{"compound": "Ti₂PdZn", "space_group": "P4/mmm", "method": "MACE-MPA-0 (machine-learned potential)", "lowest zone-center optical phonon frequency (negative if imaginary) [cm-1]": 111.7}
{"compound": "boron phosphide", "space_group": "P6₃mc", "system": "lattice parameters set to BAs values", "method": "GGA-PBEsol", "lowest zone-center optical phonon frequency (negative if imaginary) [cm-1]": 215.2, "mean electronic dielectric constant ε_∞": 9.433, "lab value": "unstrained BP (zincblende, F-43m): electronic permittivity = 8.6"}
{"compound": "RuCuAl₆", "space_group": "P6̄m2", "method": "PET-OMat-S (machine-learned potential)", "lowest zone-center optical phonon frequency (negative if imaginary) [cm-1]": 81.56}
{"compound": "Co₂Pt₅IrSi₈", "space_group": "Cm", "method": "MACE-MPA-0 (machine-learned potential)", "lowest zone-center optical phonon frequency (negative if imaginary) [cm-1]": 52.04}